First-principles data

B2CaPt3 (P6/mmm) by SevenNet-l3i5 (machine-learned potential) -> lowest optical phonon at the zone centre (negative if imaginary) -174.3 cm⁻¹
PtS4Se2Sn2 (C2/m) by r2SCAN+D3(BJ) -> lowest optical phonon at the zone centre (negative if imaginary) 56.84 cm⁻¹
VNi5 (C2/m) by MEAM (force field) -> lowest optical phonon at the zone centre (negative if imaginary) 160.7 cm⁻¹
CoSi2WZr (I-4m2), biaxially strained by -3% in the (110) plane by PBEsol -> lowest optical phonon at the zone centre (negative if imaginary) 90.56 cm⁻¹